{"formula": "monoclinic HfO2", "sg": "P21/c", "case": "S on O's site next to S on O's site, charge -1, spin 1/2, on the O site with 3 Hf at a mean 2.08 Å and the O site with 3 Hf at a mean 2.08 Å, about C1 symmetry, nucleus: Hf with 7 O at 2.04 to 2.20 Å, 4.02 Å from the atom with the most spin", "xc": "r2SCAN on HSE06 geometries", "remark": "hardly checked against measurements for such a metal; the orbital term is left out, and may be large; the isotropic part lacks core polarization", "isotropic ¹⁷⁷Hf hyperfine coupling a [MHz]": 31.3, "axial ¹⁷⁷Hf hyperfine coupling b (A∥ = a + 2b) [MHz]": -0.81}